Relaxed structures from a DFT study of these cases:
- O on C's site with added H near the interface of nitrided SiO2 on the polar faces of 4H-SiC
- O on C's site near the interface of nitrided SiO2 on the polar faces of 4H-SiC

They can include metastable forms and reference structures, such as a clean host or a free molecule. Learned potentials proposed many of the starting structures, and made any amorphous part.

A periodic cell (C82H4N13O63Si122, charge +3), relaxed in r2SCAN:
284
Lattice="11.0972 0 0 -0.4268 11.089 0 -0.4669 -0.38 26.8402" pbc="T T T"
C 7.988 0.709 0.547
C 2.027 2.067 0.719
C 3.289 7.297 0.703
C 0.21 7.96 0.699
C 10.131 2.948 0.8
C 6.347 6.524 0.759
N 5.007 1.387 0.927
C 1.217 5.068 0.869
N 8.378 8.796 0.892
N 5.408 9.575 0.87
N 2.452 10.259 0.948
N 10.545 10.98 0.903
N 7.098 3.617 0.976
N 4.195 4.294 0.978
N 9.255 5.835 1.014
Si 7.106 10.017 1.247
Si 9.731 1.145 1.303
Si 6.683 1.911 1.345
Si 5.032 7.862 1.275
Si 1.996 8.561 1.332
Si 10.048 9.299 1.294
Si 1.578 0.333 1.356
Si 3.759 2.597 1.356
Si 0.765 3.341 1.422
Si 8.78 4.145 1.426
Si 5.845 4.786 1.432
Si 2.947 5.523 1.425
Si 8.053 7.086 1.401
Si 4.142 10.767 1.355
Si -0.154 6.259 1.468
C 9.686 1.143 3.217
C 6.713 1.866 3.244
C 4.997 7.782 3.201
C 1.996 8.507 3.236
C 10.128 9.249 3.216
C 7.132 10.037 3.188
C 1.58 0.387 3.254
C 3.715 2.601 3.262
C 0.748 3.343 3.297
C 8.834 4.097 3.302
C 5.859 4.837 3.306
C 2.885 5.572 3.3
C -0.116 6.296 3.325
C 7.984 7.066 3.284
C 4.145 10.742 3.251
Si 6.702 8.307 3.85
Si 8.84 10.496 3.837
Si 6.281 0.149 3.866
Si 3.29 0.879 3.88
Si 0.302 1.614 3.875
Si 8.41 2.362 3.88
Si 5.429 3.098 3.889
Si 2.456 3.837 3.905
Si 10.55 4.57 3.916
Si 7.56 5.337 3.913
Si 4.587 6.072 3.896
Si 1.595 6.795 3.9
Si 9.693 7.548 3.898
Si 3.714 9.015 3.852
Si 0.724 9.748 3.864
C 6.282 0.147 5.78
C 3.294 0.883 5.787
C 0.302 1.618 5.78
C 8.416 2.361 5.786
C 5.435 3.102 5.79
C 2.45 3.844 5.802
C 10.552 4.579 5.808
C 7.56 5.333 5.805
C 4.583 6.072 5.797
C 1.591 6.8 5.804
C 9.692 7.546 5.797
C 6.698 8.291 5.773
C 3.715 9.013 5.774
C 0.73 9.746 5.776
C 8.84 10.489 5.757
Si 1.584 0.383 6.376
Si 9.692 1.12 6.378
Si 6.711 1.869 6.398
Si 3.732 2.609 6.394
Si 0.738 3.344 6.393
Si 8.835 4.093 6.393
Si 5.855 4.831 6.403
Si 2.879 5.572 6.399
Si -0.125 6.314 6.395
Si 7.982 7.058 6.401
Si 4.998 7.793 6.398
Si 2.012 8.524 6.397
Si 10.12 9.267 6.393
Si 7.133 10.008 6.387
Si 4.148 10.741 6.388
C 1.586 0.38 8.276
C 9.693 1.114 8.275
C 6.712 1.873 8.307
C 3.736 2.614 8.292
C 0.738 3.347 8.297
C 8.831 4.099 8.285
C 5.851 4.829 8.312
C 2.879 5.573 8.303
C -0.128 6.319 8.297
C 7.985 7.053 8.314
C 4.996 7.786 8.314
C 2.011 8.526 8.324
C 10.123 9.268 8.312
C 7.132 10.003 8.3
C 4.149 10.74 8.305
Si -0.115 -0.094 8.911
Si 7.99 0.638 8.917
Si 5.005 1.38 8.917
Si 2.038 2.092 8.868
Si 10.094 2.846 8.854
Si 7.134 3.602 8.921
Si 4.149 4.336 8.928
Si 1.164 5.1 8.874
Si 9.27 5.814 8.917
Si 6.278 6.552 8.923
Si 3.292 7.291 8.925
Si 0.296 8.034 8.922
Si 8.413 8.78 8.921
Si 5.428 9.507 8.922
Si 2.44 10.26 8.909
C 10.086 2.842 10.721
C -0.106 -0.09 10.839
C 7.99 0.64 10.833
C 4.999 1.38 10.834
C 2.048 2.081 10.751
C 7.139 3.608 10.837
C 1.164 5.108 10.762
C 9.28 5.812 10.848
C 6.279 6.549 10.837
C 8.418 8.783 10.834
C 5.42 9.493 10.843
C 2.437 10.261 10.849
C 4.145 4.341 10.864
C 3.275 7.29 10.889
C 0.296 8.033 10.893
Si 0.727 3.332 11.142
Si 9.706 1.149 11.421
Si 6.707 1.881 11.433
Si 3.71 2.606 11.445
Si 8.864 4.069 11.425
Si 7.991 7.055 11.425
Si 2.002 8.549 11.358
Si 7.127 10.008 11.441
Si 4.16 10.745 11.433
Si 1.588 0.411 11.463
Si 5.865 4.83 11.468
Si 2.838 5.545 11.454
Si -0.111 6.279 11.458
Si 5.004 7.76 11.457
Si 10.11 9.294 11.451
C 0.728 3.307 12.881
O 2.031 8.729 13.236
C 9.725 1.162 13.338
C 6.683 1.884 13.313
C 7.986 7.056 13.305
C 7.117 10.005 13.343
C 3.699 2.601 13.376
C 8.888 4.046 13.369
C 5.896 4.832 13.405
C 2.842 5.488 13.429
C 4.941 7.715 13.391
C 10.135 9.292 13.38
C 4.141 10.715 13.351
C 1.606 0.407 13.506
C -0.149 6.257 13.473
Si 0.34 1.809 13.898
Si 8.398 2.344 13.941
Si 2.211 3.65 13.894
Si -0.412 4.305 13.914
Si 7.647 5.328 13.93
Si 3.736 9.011 13.873
Si 6.274 0.166 13.959
Si 3.349 0.886 14.025
Si 5.433 3.123 14.007
Si 9.642 7.586 13.974
Si 6.693 8.272 13.972
Si 0.688 9.786 14.04
Si 8.803 10.555 13.955
Si 4.571 5.956 14.067
Si 1.467 6.293 14.22
C 0.734 3.283 15.218
O 3.374 8.768 15.427
H 6.67 8.246 15.453
O 3.653 0.946 15.643
O 8.399 2.174 15.576
O 7.899 5.445 15.551
O 8.569 10.721 15.591
N 6.308 0.4 15.699
O 4.449 5.659 15.72
N 9.477 7.747 15.683
N 0.75 9.251 15.713
N 5.38 3.103 15.762
N 1.726 6.556 16.002
Si 7.934 0.74 16.224
H 2.64 6.089 16.177
Si 5.071 1.459 16.321
H 0.723 3.247 16.308
Si 2.112 8.4 16.348
Si 8.894 6.321 16.463
Si 10.448 8.743 16.688
Si 5.011 4.475 16.768
O 10.264 5.419 16.766
Si 0.484 6.139 17.363
O 6.105 5.205 17.708
O 0.102 7.67 17.664
O 7.915 0.853 17.791
O 3.891 3.923 17.833
O 8.158 6.834 17.765
O 2.657 8.362 17.82
O 9.866 9.708 17.809
O 4.909 1.525 17.924
Si 6.824 6.38 18.573
O 1.114 5.578 18.717
O 5.877 7.682 18.718
Si 3.976 2.578 18.78
O 0.212 0.696 18.884
O 2.494 1.964 18.926
O 1.982 10.389 19.226
Si 7.6 0.356 19.301
O 5.963 10.358 19.312
Si 10.004 10.464 19.253
Si 2.444 8.851 19.373
Si 1.693 0.731 19.561
O 8.519 10.7 19.745
Si 5.497 8.863 19.78
O 7.419 5.827 19.949
O 3.9 8.817 20.032
O 7.449 1.71 20.149
O 10.117 6.231 20.128
Si 0.652 6.361 20.144
O 1.404 7.814 20.061
O 4.595 2.805 20.23
O -0.37 9.803 20.572
Si 8.778 5.52 20.788
O 8.912 3.898 20.853
O 1.486 0.811 21.168
O 6.219 8.473 21.152
Si 7.913 2.71 21.356
O 1.181 5.648 21.468
Si 5.11 2.628 21.763
O 6.534 3.397 21.876
Si 0.222 10.664 21.855
O 5.431 1.088 22.161
O 8.569 6.142 22.242
O 7.598 10.447 22.155
O 8.645 1.856 22.518
Si 6.611 9.227 22.521
O 10.527 0.083 22.75
O 3.966 3.147 22.756
O 1.252 9.88 22.822
Si 8.97 0.344 23.014
Si 1.293 5.788 23.081
O 5.308 9.822 23.254
Si 5.27 0.248 23.543
Si 7.723 6.623 23.518
O 2.355 6.935 23.467
O 7.349 8.179 23.451
O 1.823 4.378 23.62
O 6.392 5.716 23.667
O -0.112 6.152 23.762
O 3.705 0.231 23.856
Si 3.19 3.664 24.072
Si 2.035 10.357 24.177
O 8.622 0.013 24.573
O 4.601 7.325 24.719
O 6.135 0.877 24.781
O 4.211 4.679 24.804
Si 5.303 5.865 24.843
O 8.622 6.55 24.836
Si 3.007 7.537 24.812
O 2.591 9.072 24.956
O 1.495 0.131 25.131
O 2.669 2.518 25.085
Si 10.11 6.063 25.122
O -0.049 2.172 25.207
O 8.27 2.371 25.349
Si 7.598 0.872 25.513
O 9.974 4.478 25.47
Si 1.423 1.655 25.683
Si 9.735 2.917 25.818
O 2.526 6.707 26.13
O -0.29 7.155 26.135
O 6.148 5.864 26.215
H 0.794 4.695 26.618

A periodic cell (C82H4N13O63Si122, charge +3), relaxed in r2SCAN:
284
Lattice="11.0972 0 0 -0.4268 11.089 0 -0.4669 -0.38 26.8402" pbc="T T T"
C 7.991 0.71 0.546
C 2.029 2.068 0.718
C 3.291 7.297 0.7
C 0.214 7.959 0.697
C 10.134 2.947 0.8
C 6.348 6.523 0.756
N 5.01 1.385 0.926
C 1.22 5.067 0.869
N 8.38 8.795 0.891
N 5.411 9.574 0.869
N 2.454 10.258 0.947
N 10.548 10.979 0.902
N 7.1 3.616 0.976
N 4.198 4.293 0.977
N 9.257 5.833 1.013
Si 7.109 10.016 1.245
Si 9.734 1.144 1.303
Si 6.686 1.91 1.345
Si 5.034 7.861 1.273
Si 1.999 8.56 1.33
Si 10.051 9.298 1.292
Si 1.581 0.333 1.355
Si 3.761 2.596 1.355
Si 0.768 3.34 1.423
Si 8.782 4.143 1.426
Si 5.847 4.785 1.43
Si 2.95 5.523 1.423
Si 8.055 7.085 1.399
Si 4.144 10.766 1.354
Si -0.152 6.258 1.467
C 9.688 1.141 3.217
C 6.715 1.864 3.244
C 5 7.78 3.2
C 1.998 8.505 3.235
C 10.13 9.247 3.215
C 7.134 10.035 3.187
C 1.582 0.385 3.253
C 3.718 2.599 3.261
C 0.75 3.342 3.297
C 8.836 4.095 3.302
C 5.861 4.835 3.305
C 2.887 5.571 3.299
C -0.114 6.294 3.324
C 7.986 7.064 3.283
C 4.148 10.74 3.251
Si 6.704 8.305 3.849
Si 8.842 10.494 3.836
Si 6.283 0.147 3.866
Si 3.292 0.877 3.88
Si 0.304 1.612 3.875
Si 8.412 2.36 3.88
Si 5.431 3.096 3.888
Si 2.458 3.836 3.904
Si 10.552 4.568 3.915
Si 7.562 5.335 3.912
Si 4.589 6.07 3.895
Si 1.597 6.793 3.899
Si 9.695 7.546 3.897
Si 3.716 9.013 3.851
Si 0.726 9.746 3.863
C 6.283 0.144 5.781
C 3.296 0.88 5.787
C 0.304 1.614 5.78
C 8.418 2.357 5.786
C 5.437 3.099 5.79
C 2.452 3.841 5.802
C 10.553 4.576 5.808
C 7.562 5.33 5.805
C 4.585 6.069 5.796
C 1.592 6.797 5.804
C 9.693 7.542 5.797
C 6.7 8.288 5.773
C 3.717 9.01 5.775
C 0.732 9.743 5.776
C 8.842 10.486 5.758
Si 1.586 0.379 6.376
Si 9.694 1.116 6.377
Si 6.713 1.866 6.398
Si 3.734 2.606 6.394
Si 0.74 3.341 6.393
Si 8.837 4.09 6.393
Si 5.857 4.829 6.404
Si 2.881 5.569 6.399
Si -0.124 6.31 6.396
Si 7.983 7.054 6.401
Si 5 7.789 6.399
Si 2.013 8.52 6.397
Si 10.122 9.263 6.393
Si 7.134 10.004 6.388
Si 4.149 10.737 6.388
C 1.588 0.375 8.276
C 9.694 1.11 8.275
C 6.713 1.868 8.307
C 3.738 2.61 8.291
C 0.739 3.343 8.296
C 8.832 4.095 8.284
C 5.852 4.826 8.312
C 2.881 5.569 8.303
C -0.127 6.315 8.298
C 7.986 7.049 8.315
C 4.997 7.783 8.316
C 2.012 8.521 8.327
C 10.125 9.264 8.313
C 7.134 9.999 8.302
C 4.15 10.736 8.307
Si -0.114 -0.098 8.912
Si 7.991 0.634 8.917
Si 5.006 1.376 8.917
Si 2.04 2.089 8.868
Si 10.095 2.842 8.854
Si 7.135 3.597 8.92
Si 4.151 4.332 8.93
Si 1.166 5.096 8.876
Si 9.27 5.809 8.919
Si 6.279 6.548 8.926
Si 3.294 7.285 8.925
Si 0.297 8.028 8.923
Si 8.415 8.775 8.922
Si 5.43 9.503 8.923
Si 2.44 10.256 8.909
C 2.05 2.076 10.748
C 10.086 2.837 10.72
C -0.105 -0.095 10.84
C 7.991 0.635 10.834
C 5 1.375 10.836
C 7.139 3.602 10.834
C 1.167 5.102 10.76
C 9.281 5.807 10.848
C 6.279 6.546 10.843
C 8.42 8.778 10.836
C 5.421 9.489 10.846
C 4.146 4.337 10.862
C 3.278 7.282 10.894
C 0.297 8.025 10.899
C 2.437 10.254 10.856
Si 0.728 3.328 11.14
Si 2.002 8.537 11.342
Si 9.707 1.145 11.422
Si 6.708 1.877 11.434
Si 3.71 2.603 11.445
Si 8.863 4.063 11.425
Si 7.994 7.049 11.43
Si 7.13 10.004 11.441
Si 4.161 10.741 11.431
Si 1.587 0.411 11.465
Si 5.866 4.823 11.469
Si 2.838 5.535 11.467
Si -0.108 6.266 11.471
Si 5.004 7.757 11.46
Si 10.113 9.289 11.453
C 0.729 3.302 12.877
C 9.725 1.156 13.339
C 6.681 1.878 13.316
C 7.992 7.052 13.313
O 2.05 8.736 13.297
C 7.119 10.001 13.345
C 3.7 2.598 13.375
C 8.884 4.038 13.368
C 5.898 4.829 13.396
C 2.843 5.478 13.427
C 4.932 7.715 13.41
C 10.14 9.286 13.378
C 4.14 10.711 13.36
C 1.606 0.416 13.497
C -0.133 6.239 13.46
Si 3.713 9.009 13.834
Si 0.339 1.816 13.898
Si 8.397 2.337 13.941
Si 2.214 3.654 13.89
Si -0.415 4.311 13.898
Si 7.645 5.322 13.933
Si 6.278 0.164 13.959
Si 3.346 0.892 14.024
Si 5.433 3.124 14.007
Si 9.665 7.567 13.975
Si 6.698 8.269 13.97
Si 8.809 10.547 13.953
Si 4.565 5.94 14.078
Si 0.68 9.812 14.052
Si 1.472 6.245 14.287
C 0.73 3.291 15.212
H 6.665 8.257 15.457
O 3.321 8.774 15.491
O 3.66 0.937 15.641
O 8.396 2.156 15.576
O 7.902 5.442 15.554
O 8.583 10.703 15.597
N 6.306 0.381 15.705
O 4.543 5.687 15.713
N 9.482 7.744 15.689
N 0.721 9.339 15.723
N 5.381 3.105 15.763
N 1.624 6.563 15.946
H 4.049 8.853 16.136
Si 7.939 0.723 16.226
Si 5.074 1.468 16.319
H 0.722 3.262 16.303
Si 8.878 6.33 16.476
Si 1.857 8.24 16.474
Si 10.419 8.79 16.659
Si 5.005 4.492 16.767
O 10.235 5.461 16.84
Si 0.543 6.125 17.276
O 0.317 7.769 17.553
O 6.1 5.195 17.737
O 7.927 0.831 17.793
O 3.892 3.916 17.827
O 8.119 6.873 17.751
O 2.766 8.414 17.782
O 4.909 1.516 17.922
O 9.798 9.605 17.871
Si 6.808 6.388 18.577
O 1.099 5.603 18.683
O 5.856 7.693 18.72
O 0.219 0.633 18.836
Si 3.969 2.574 18.769
O 2.484 1.956 18.899
O 2.004 10.384 19.217
Si 7.607 0.367 19.311
O 5.975 10.361 19.323
Si 9.995 10.434 19.271
Si 2.482 8.852 19.351
Si 1.692 0.715 19.531
Si 5.508 8.868 19.8
O 8.528 10.731 19.78
O 7.422 5.858 19.952
O 1.42 7.819 20.01
O 7.449 1.733 20.137
O 10.116 6.262 20.112
Si 0.655 6.371 20.109
O 3.914 8.828 20.06
O 4.579 2.789 20.226
O -0.37 9.784 20.585
Si 8.784 5.547 20.782
O 8.91 3.922 20.851
O 1.468 0.813 21.135
O 6.243 8.473 21.161
Si 7.912 2.731 21.349
O 1.179 5.673 21.446
Si 5.108 2.625 21.755
O 6.526 3.408 21.862
Si 0.223 10.671 21.851
O 5.442 1.089 22.158
O 8.578 6.166 22.239
O 7.596 10.46 22.166
O 8.643 1.872 22.509
Si 6.619 9.234 22.532
O 10.53 0.1 22.742
O 3.967 3.139 22.754
O 1.259 9.899 22.818
Si 8.974 0.363 23.011
Si 1.295 5.798 23.061
O 5.307 9.823 23.253
Si 5.276 0.252 23.541
Si 7.73 6.633 23.52
O 2.356 6.942 23.46
O 7.357 8.19 23.469
O 1.827 4.385 23.589
O 6.398 5.725 23.663
O -0.107 6.154 23.754
O 3.712 0.241 23.858
Si 3.188 3.67 24.06
Si 2.042 10.366 24.175
O 8.635 0.031 24.573
O 4.603 7.329 24.714
O 6.142 0.879 24.779
O 4.21 4.686 24.79
Si 5.304 5.869 24.836
O 8.628 6.546 24.837
Si 3.008 7.541 24.807
O 2.593 9.077 24.95
O 1.501 0.137 25.131
O 2.66 2.533 25.081
Si 10.119 6.064 25.118
O -0.051 2.17 25.206
O 8.269 2.382 25.352
Si 7.604 0.88 25.513
O 9.985 4.48 25.47
Si 1.423 1.661 25.681
Si 9.737 2.921 25.819
O 2.528 6.711 26.125
O -0.284 7.156 26.133
O 6.146 5.863 26.211
H 0.796 4.693 26.618

A periodic cell (C82H4N13O63Si122, charge +2, net moment 1 μB), relaxed in r2SCAN:
284
Lattice="11.0972 0 0 -0.4268 11.089 0 -0.4669 -0.38 26.8402" pbc="T T T"
C 7.989 0.713 0.545
C 2.028 2.073 0.719
C 3.288 7.302 0.707
C 0.209 7.966 0.703
C 10.131 2.952 0.8
C 6.346 6.528 0.763
N 5.008 1.391 0.926
C 1.217 5.073 0.869
N 8.379 8.8 0.892
N 5.409 9.579 0.87
N 2.453 10.263 0.947
N 10.546 10.985 0.903
N 7.099 3.622 0.975
N 4.196 4.299 0.978
N 9.256 5.84 1.014
Si 7.107 10.021 1.25
Si 9.731 1.149 1.306
Si 6.684 1.916 1.346
Si 5.032 7.866 1.28
Si 1.997 8.566 1.337
Si 10.049 9.304 1.299
Si 1.579 0.338 1.359
Si 3.76 2.602 1.358
Si 0.766 3.346 1.424
Si 8.78 4.15 1.429
Si 5.846 4.79 1.436
Si 2.947 5.528 1.428
Si 8.054 7.091 1.405
Si 4.143 10.772 1.358
Si -0.154 6.265 1.472
C 9.687 1.147 3.216
C 6.715 1.87 3.243
C 4.998 7.786 3.202
C 1.997 8.511 3.237
C 10.129 9.254 3.217
C 7.134 10.041 3.187
C 1.581 0.392 3.253
C 3.717 2.606 3.261
C 0.749 3.349 3.296
C 8.836 4.102 3.302
C 5.86 4.841 3.307
C 2.886 5.577 3.3
C -0.115 6.301 3.326
C 7.985 7.071 3.284
C 4.147 10.747 3.251
Si 8.842 10.501 3.841
Si 6.283 0.154 3.869
Si 3.292 0.884 3.883
Si 0.303 1.619 3.878
Si 8.411 2.367 3.883
Si 5.431 3.102 3.892
Si 2.457 3.842 3.909
Si 10.551 4.575 3.92
Si 7.561 5.342 3.917
Si 4.588 6.076 3.901
Si 1.596 6.8 3.905
Si 9.695 7.552 3.903
Si 6.704 8.311 3.855
Si 3.716 9.02 3.857
Si 0.726 9.753 3.869
C 6.286 0.152 5.777
C 3.296 0.888 5.785
C 0.304 1.623 5.776
C 8.418 2.365 5.784
C 5.438 3.106 5.789
C 2.452 3.848 5.801
C 10.554 4.584 5.808
C 7.563 5.337 5.805
C 4.585 6.076 5.797
C 1.593 6.805 5.804
C 9.694 7.55 5.798
C 6.7 8.295 5.773
C 3.718 9.018 5.774
C 0.732 9.751 5.775
C 8.843 10.493 5.757
Si 1.585 0.388 6.378
Si 9.695 1.124 6.382
Si 6.714 1.873 6.402
Si 3.734 2.614 6.399
Si 0.74 3.349 6.399
Si 8.838 4.097 6.399
Si 5.857 4.835 6.41
Si 2.881 5.577 6.407
Si -0.122 6.318 6.403
Si 7.984 7.061 6.408
Si 5 7.796 6.405
Si 2.014 8.528 6.405
Si 10.124 9.271 6.4
Si 7.136 10.011 6.392
Si 4.152 10.745 6.39
C 1.588 0.387 8.268
C 9.697 1.117 8.273
C 6.716 1.876 8.304
C 3.739 2.619 8.29
C 0.741 3.352 8.294
C 8.835 4.103 8.284
C 5.853 4.832 8.31
C 2.882 5.578 8.303
C -0.124 6.324 8.298
C 7.989 7.056 8.314
C 4.998 7.79 8.314
C 2.014 8.532 8.323
C 10.128 9.271 8.312
C 7.136 10.006 8.299
C 4.156 10.746 8.296
Si -0.11 -0.091 8.917
Si 7.994 0.641 8.921
Si 5.009 1.385 8.919
Si 2.04 2.097 8.873
Si 10.098 2.85 8.859
Si 7.138 3.606 8.925
Si 4.151 4.341 8.937
Si 1.168 5.105 8.886
Si 9.275 5.817 8.927
Si 6.28 6.555 8.929
Si 3.293 7.295 8.937
Si 0.301 8.036 8.935
Si 8.418 8.782 8.927
Si 5.431 9.511 8.925
Si 2.445 10.272 8.904
C 2.05 2.085 10.747
C 10.088 2.843 10.719
C -0.101 -0.089 10.839
C 7.995 0.64 10.83
C 5.006 1.385 10.828
C 7.143 3.61 10.833
C 1.167 5.111 10.763
C 9.285 5.814 10.847
C 6.281 6.55 10.835
C 8.423 8.783 10.834
C 5.424 9.496 10.839
C 2.446 10.282 10.818
C 4.147 4.344 10.862
C 3.273 7.296 10.891
C 0.306 8.035 10.896
Si 0.731 3.337 11.15
Si 9.712 1.15 11.428
Si 6.712 1.883 11.434
Si 8.868 4.069 11.434
Si 7.994 7.052 11.431
Si 2.011 8.579 11.356
Si 7.132 10.007 11.444
Si 4.165 10.752 11.432
Si 1.594 0.418 11.471
Si 3.713 2.608 11.452
Si 5.867 4.829 11.47
Si 2.838 5.543 11.486
Si -0.106 6.275 11.491
Si 5.003 7.76 11.461
Si 10.118 9.291 11.46
C 0.729 3.306 12.881
O 2.068 8.888 13.149
C 9.729 1.156 13.337
C 6.689 1.881 13.31
C 7.988 7.051 13.305
C 7.123 10 13.341
C 4.158 10.72 13.347
C 3.699 2.59 13.371
C 8.89 4.037 13.366
C 5.897 4.829 13.398
C 2.832 5.442 13.441
C 4.937 7.713 13.384
C 10.145 9.281 13.382
C 1.602 0.414 13.511
C -0.151 6.211 13.476
Si 0.346 1.821 13.908
Si 8.405 2.344 13.934
Si 2.214 3.674 13.888
Si -0.397 4.334 13.907
Si 7.649 5.318 13.926
Si 3.732 9.017 13.865
Si 6.281 0.166 13.951
Si 3.352 0.886 14.018
Si 5.43 3.118 13.995
Si 9.666 7.556 13.967
Si 6.692 8.264 13.967
Si 0.707 9.778 14.038
Si 8.814 10.546 13.953
Si 4.549 5.944 14.052
Si 1.523 6.491 14.2
C 0.731 3.275 15.211
H 6.669 8.245 15.449
O 3.385 8.778 15.425
O 7.889 5.437 15.549
O 3.657 0.943 15.64
O 8.402 2.173 15.572
O 8.572 10.717 15.589
N 6.314 0.397 15.694
O 4.476 5.66 15.713
N 9.488 7.724 15.68
N 0.766 9.217 15.715
N 5.385 3.098 15.755
N 1.713 6.472 16.083
Si 7.939 0.738 16.211
H 2.601 5.968 16.238
Si 5.075 1.456 16.309
H 0.717 3.23 16.301
Si 2.123 8.31 16.31
Si 8.895 6.304 16.462
Si -0.626 8.709 16.685
Si 5.014 4.472 16.753
O 10.236 5.385 16.802
Si 0.477 6.095 17.376
O 6.1 5.187 17.721
O 0.076 7.628 17.686
O 7.921 0.854 17.783
O 3.889 3.919 17.821
O 8.144 6.831 17.756
O 2.652 8.346 17.801
O 9.885 9.694 17.797
O 4.914 1.523 17.917
Si 6.816 6.375 18.564
O 5.864 7.675 18.713
Si 3.972 2.573 18.759
O 1.077 5.543 18.756
O 0.197 0.695 18.887
O 2.49 1.954 18.91
O 1.964 10.377 19.207
Si 10.001 10.449 19.236
Si 7.601 0.345 19.282
Si 2.434 8.838 19.338
O 5.957 10.355 19.299
Si 1.687 0.722 19.542
O 8.512 10.676 19.729
Si 5.481 8.861 19.763
O 7.406 5.84 19.954
O 3.887 8.823 20.017
O 7.449 1.693 20.146
Si 0.636 6.364 20.146
O 1.402 7.81 20.059
O 4.578 2.797 20.222
O 10.098 6.252 20.154
O -0.379 9.799 20.569
O 8.9 3.896 20.837
Si 8.764 5.522 20.785
O 6.2 8.482 21.143
O 1.492 0.804 21.154
Si 7.905 2.707 21.34
O 1.164 5.657 21.478
Si 5.099 2.628 21.75
Si 0.219 10.665 21.841
O 6.525 3.394 21.859
O 5.421 1.09 22.161
O 7.598 10.446 22.151
O 8.557 6.111 22.256
O 8.634 1.861 22.513
Si 6.605 9.229 22.508
O 10.526 0.095 22.739
O 3.963 3.155 22.752
O 1.242 9.886 22.823
Si 8.968 0.349 23.004
Si 1.282 5.794 23.084
O 5.311 9.826 23.257
O 7.343 8.174 23.434
Si 5.268 0.251 23.542
Si 7.713 6.619 23.519
O 2.348 6.937 23.473
O 1.814 4.384 23.623
O 6.38 5.716 23.673
O -0.119 6.161 23.772
O 3.703 0.231 23.86
Si 3.184 3.669 24.067
Si 2.028 10.361 24.174
O 8.622 0.019 24.566
O 4.594 7.331 24.723
O 6.134 0.881 24.779
O 4.2 4.685 24.805
Si 5.292 5.869 24.847
O 8.611 6.558 24.84
Si 2.999 7.543 24.815
O 2.581 9.076 24.956
O 1.491 0.137 25.13
O 2.666 2.52 25.079
Si 10.099 6.07 25.129
O -0.049 2.181 25.208
O 8.27 2.374 25.349
Si 7.599 0.875 25.51
O 9.965 4.483 25.471
Si 1.422 1.661 25.683
Si 9.732 2.922 25.821
O 2.521 6.713 26.134
O -0.298 7.163 26.139
O 6.14 5.867 26.217
H 0.794 4.702 26.618
